DFT results

Formula; System; Method; Remark; Result
TiN (100), bare; reaction pyrrole → C4H4N* + H* (by C-H scission, on the surface's metal atoms), surface cell area 1.16 nm², p = 10 Pa; transition-state theory on rev-vdW-DF2//r2SCAN+rVV10; "this method missed its lab check on sticking probabilities; assumes that the H is carried off; with estimated vibrations"; "log10(r_net / s⁻¹) per site at 150 °C, competing reactions neglected -10.8; log10(r_net / s⁻¹) per site at 250 °C, competing reactions neglected -8.6; log10(r_net / s⁻¹) per site at 350 °C, competing reactions neglected -7.1; log10(r_net / s⁻¹) per site at 450 °C, competing reactions neglected -5.9"
a-SiO₂ with a surface OH coverage of 4.1 per nm²; "reaction [C2H3O2]* + Ru(C6H6)(chd) → [C2H3O2]Ru(C6H6)* + chd (Ru(C6H6)(chd) = (benzene)(1,3-cyclohexadiene)ruthenium) at a full inhibitor layer of acetic acid (bound by AcOH + OH* → C2H3O2* + H2O; 3.4 per nm²), surface cell area 1.45 nm², p = 10 Pa"; transition-state theory on optB88-vdW//r2SCAN+rVV10; "not checked against measurements; from a constrained structure, not a true saddle; one patch of a glass that a learned potential made; the products lie above the transition state; the slab has a lower form; with estimated vibrations"; "log10(r_net / s⁻¹) per site at 150 °C, competing reactions neglected -25.0; log10(r_net / s⁻¹) per site at 250 °C, competing reactions neglected -20.6; log10(r_net / s⁻¹) per site at 350 °C, competing reactions neglected -17.5"
a-HfO₂ with a surface OH coverage of 6.7 per nm²; "reaction HfCl4 → HfCl3* + Cl* at a full inhibitor layer of 2,2,6,6-tetramethyl-3,5-heptanedione (enol) (bound by Hthd + OH* → C11H19O2* + H2O; 1.7 per nm²), surface cell area 1.19 nm², p = 10 Pa"; transition-state theory on r2SCAN+rVV10; "not checked against measurements; from a constrained structure, not a true saddle; in the adsorbed product the ligand only bridges to the surface; one patch of a glass that a learned potential made; the product can fall back, so it assumes a further step that takes 1 s; the top may be a constrained point on the way into the layer; with estimated vibrations"; "log10(r_net / s⁻¹) per site at 150 °C, competing reactions neglected -11.6; log10(r_net / s⁻¹) per site at 250 °C, competing reactions neglected -9.6; log10(r_net / s⁻¹) per site at 350 °C, competing reactions neglected -8.9"
amorphous Si₃N₄ with 4.3×10¹⁴ cm⁻² NH₂ and 4.3×10¹⁴ cm⁻² NH; "reaction N-H* + Hf(OiPr)4 → N-Hf(OiPr)3* + iPrOH (Hf(OiPr)4 = tetraisopropoxohafnium) at a full inhibitor layer of acetylacetone (enol) (bound by Hacac + NH2* → C5H7O2* + NH3; 3.4 per nm²), surface cell area 1.16 nm², p = 10 Pa"; transition-state theory on ωB97M-V//r2SCAN+rVV10; "not checked against measurements; crowded by its periodic images; from a constrained structure, not a true saddle; its edge-sharing tetrahedra may be unusually reactive; one patch of a glass that a learned potential made; the final products' energy is unknown; the slab has a lower form; with estimated vibrations"; "log10(r_net / s⁻¹) per site at 150 °C, competing reactions neglected -52.1; log10(r_net / s⁻¹) per site at 250 °C, competing reactions neglected -43.3; log10(r_net / s⁻¹) per site at 350 °C, competing reactions neglected -37.3"
a-Al₂O₃ with a surface OH coverage of 7.2 per nm²; "reaction O-H* + Mo(MeCp)(CO)2(NO) → O-Mo(CO)2(NO)* + MeCpH (Mo(MeCp)(CO)2(NO) = dicarbonyl(methylcyclopentadienyl)(nitrosyl)molybdenum) at a full inhibitor layer of acetic acid (bound by AcOH + OH* → C2H3O2* + H2O; 5.4 per nm²), less one molecule per cell,, surface cell area 1.11 nm², p = 10 Pa"; transition-state theory on ωB97M-V//r2SCAN+rVV10; "not checked against measurements; a higher saddle may lie on the way; an unconfirmed saddle; one patch of a glass that a learned potential made; the reference layer relaxed to a lower form; the slab has a lower form; with estimated vibrations"; "log10(r_net / s⁻¹) per site at 150 °C, competing reactions neglected -28.6; log10(r_net / s⁻¹) per site at 250 °C, competing reactions neglected -23.5; log10(r_net / s⁻¹) per site at 350 °C, competing reactions neglected -20.1"
clean (0001) facet of Ru; "reaction MoO2Cl2 → MoO2Cl* + Cl* at a full inhibitor layer of bis(dimethylamino)dimethylsilane (bound by SiMe2(NMe2)2 → SiC6H17N2* + ½ H2; 1.9 per nm²), surface cell area 1.57 nm², p = 10 Pa"; transition-state theory on optB88-vdW//r2SCAN+rVV10; "not checked against measurements; from a constrained structure, not a true saddle; the adsorbed precursor is ionized, so this holds only at about one per cell; the inhibitors move aside, over an unknown barrier; the top may be a constrained point on the way into the layer; with estimated vibrations"; "log10(r_net / s⁻¹) per site at 250 °C, competing reactions neglected 4.2; log10(r_net / s⁻¹) per site at 400 °C, competing reactions neglected 3.6; log10(r_net / s⁻¹) per site at 550 °C, competing reactions neglected 1.0"
clean (111) facet of Cu; "reaction Hf(NEtMe)4 → C12H31HfN4* + H* (by C-H scission; Hf(NEtMe)4 = tetrakis(ethylmethylamido)hafnium) at a full inhibitor layer of butanethiol (bound by BuSH → C4H9S* + ½ H2; 6.1 per nm²), surface cell area 1.48 nm², p = 10 Pa"; transition-state theory on optB88-vdW//r2SCAN+rVV10; "not checked against measurements; a surface atom is drawn up, over an unknown barrier; from a constrained structure, not a true saddle; the final products' energy is unknown; with estimated vibrations"; "log10(r_net / s⁻¹) per site at 150 °C, competing reactions neglected -30.4; log10(r_net / s⁻¹) per site at 250 °C, competing reactions neglected -25.4; log10(r_net / s⁻¹) per site at 350 °C, competing reactions neglected -22.0"
clean (110) facet of Mo; "reaction C4H4N* + H2 → pyrrole + H* at a full inhibitor layer of pyrrole (bound by pyrrole → C4H4N* + ½ H2; 4.6 per nm²), surface cell area 1.54 nm², p = 10 Pa"; transition-state theory on r2SCAN+rVV10; "this method missed its lab check on layers' densities and losses; a higher saddle may lie on the way; the loss may only thin the layer"; "log10(r_net / s⁻¹) per site at 150 °C, competing reactions neglected -4.5; log10(r_net / s⁻¹) per site at 250 °C, competing reactions neglected -2.8; log10(r_net / s⁻¹) per site at 350 °C, competing reactions neglected -1.9; log10(r_net / s⁻¹) per site at 450 °C, competing reactions neglected -1.2"
amorphous WO3 with 4.1 OH per nm² (a model of tungsten's native oxide); reaction MoO2Br2 → MoO2Br* + Br*, 1.46 nm² cell, gas at 10 Pa; transition-state theory on optB88-vdW//r2SCAN+rVV10; "r2SCAN+rVV10 missed its lab check on sticking probabilities; a lower path may exist; a structure isn't fully relaxed; one patch of a glass that a learned potential made; the product can fall back, so it assumes a further step that takes 1 s; the saddle may be that of another motion; with estimated vibrations"; "log10(r_net / s⁻¹) per site at 150 °C, competing reactions neglected -6.5; log10(r_net / s⁻¹) per site at 250 °C, competing reactions neglected -8.0; log10(r_net / s⁻¹) per site at 350 °C, competing reactions neglected -9.0; log10(r_net / s⁻¹) per site at 450 °C, competing reactions neglected -9.7"
bare W(110); "reaction [S]* + Ru(tmm)(CO)3 → [S]Ru(tmm)(CO)2* + CO (Ru(tmm)(CO)3 = tricarbonyl(trimethylenemethane)ruthenium) at a full inhibitor layer of butanethiol (bound by BuSH → C4H9* + S* + ½ H2; 2.7 per nm²), 1.48 nm² cell, gas at 10 Pa"; transition-state theory on r2SCAN+rVV10; "not checked against measurements; from a constrained structure, not a true saddle; with estimated vibrations"; "log10(r_net / s⁻¹) per site at 150 °C, competing reactions neglected -9.5; log10(r_net / s⁻¹) per site at 250 °C, competing reactions neglected -7.7; log10(r_net / s⁻¹) per site at 350 °C, competing reactions neglected -6.7"
Si(110) at 1 ML H coverage (one H on every top-layer Si); reaction GeH4 → GeH3* + H* (opening one of the surface's Si-Si bonds), surface cell area 1.25 nm², p = 10 Pa; transition-state theory on ωB97M-V//r2SCAN+rVV10; "r2SCAN+rVV10 missed its lab check on sticking probabilities; the product can fall back, so it assumes a further step that takes 1 s; with estimated vibrations"; "log10(r_net / s⁻¹) per site at 150 °C, competing reactions neglected -30.1; log10(r_net / s⁻¹) per site at 250 °C, competing reactions neglected -24.0; log10(r_net / s⁻¹) per site at 350 °C, competing reactions neglected -19.8; log10(r_net / s⁻¹) per site at 450 °C, competing reactions neglected -16.9"
amorphous MoO3 with 4.1 OH per nm² (a model of molybdenum's native oxide); "reaction C2H5O* → C2H4O + H* at a full inhibitor layer of ethanol (bound by EtOH + OH* → C2H5O* + H2O; 3.4 per nm²), 1.46 nm² cell"; transition-state theory on optB88-vdW//r2SCAN+rVV10; "r2SCAN+rVV10 missed its lab check on layers' densities and losses; an upper limit; from a constrained structure, not a true saddle; one patch of a glass that a learned potential made; the loss may only thin the layer; with estimated vibrations"; "log10(r_net / s⁻¹) per site at 150 °C, competing reactions neglected 0.2; log10(r_net / s⁻¹) per site at 250 °C, competing reactions neglected 2.9; log10(r_net / s⁻¹) per site at 350 °C, competing reactions neglected 4.7; log10(r_net / s⁻¹) per site at 450 °C, competing reactions neglected 5.9"
amorphous Ta2O5 with 4.7 OH per nm²; reaction O-H* + Ru(EtCp)2 → O-Ru(EtCp)* + EtCpH (Ru(EtCp)2 = bis(ethylcyclopentadienyl)ruthenium), 1.27 nm² cell, gas at 10 Pa; transition-state theory on ωB97M-V//r2SCAN+rVV10; "r2SCAN+rVV10 missed its lab check on sticking probabilities; one patch of a glass that a learned potential made; the slab has a lower form"; "log10(r_net / s⁻¹) per site at 150 °C, competing reactions neglected -9.9; log10(r_net / s⁻¹) per site at 250 °C, competing reactions neglected -5.6; log10(r_net / s⁻¹) per site at 350 °C, competing reactions neglected -4.8; log10(r_net / s⁻¹) per site at 450 °C, competing reactions neglected -4.5"
hydroxylated monoclinic ZrO₂ (1̄11) surface with a bridging OH density of 4.5 nm⁻²; "reaction O-H* + MoCl5 → O-MoCl4* + HCl at a full inhibitor layer of bis(dimethylamino)dimethylsilane (bound by SiMe2(NMe2)2 + H* → SiC4H12N* + C2H7N; 2.3 per nm²), less one molecule per cell,, surface cell area 1.33 nm², p = 10 Pa"; transition-state theory on r2SCAN+rVV10; "not checked against measurements; with estimated vibrations"; "log10(r_net / s⁻¹) per site at 250 °C, competing reactions neglected -3.2; log10(r_net / s⁻¹) per site at 400 °C, competing reactions neglected 0.6; log10(r_net / s⁻¹) per site at 550 °C, competing reactions neglected 2.9"
disordered RuO₂ layer on Ru(0001), with 3.8 OH per nm² (a model of ruthenium's native oxide); "reaction Ru(tmm)(CO)3 → Ru(tmm)(CO)2* + CO (Ru(tmm)(CO)3 = tricarbonyl(trimethylenemethane)ruthenium) at a full inhibitor layer of acetic acid (bound by AcOH + OH* → C2H3O2* + H2O; 3.8 per nm²), surface cell area 1.57 nm², p = 10 Pa"; transition-state theory on optB88-vdW//r2SCAN+rVV10; "not checked against measurements; from a constrained structure, not a true saddle; its electronic state is in doubt; one patch of a glass that a learned potential made; the true top may be higher; with estimated vibrations"; "log10(r_net / s⁻¹) per site at 150 °C, competing reactions neglected -10.5; log10(r_net / s⁻¹) per site at 250 °C, competing reactions neglected -8.7; log10(r_net / s⁻¹) per site at 350 °C, competing reactions neglected -7.5"
clean (111) facet of Pt; reaction Hf(OtBu)4 → Hf(OtBu)3* + OtBu* (Hf(OtBu)4 = tetrakis(tert-butoxo)hafnium), surface cell area 1.67 nm², p = 10 Pa; transition-state theory on optB88-vdW//r2SCAN+rVV10; "r2SCAN+rVV10 missed its lab check on sticking probabilities; its electronic state is in doubt; the product can fall back, so it assumes a further step that takes 1 s; the saddle may be that of another motion; with estimated vibrations"; "log10(r_net / s⁻¹) per site at 150 °C, competing reactions neglected -0.3; log10(r_net / s⁻¹) per site at 250 °C, competing reactions neglected -0.4; log10(r_net / s⁻¹) per site at 350 °C, competing reactions neglected -0.5; log10(r_net / s⁻¹) per site at 450 °C, competing reactions neglected -2.5"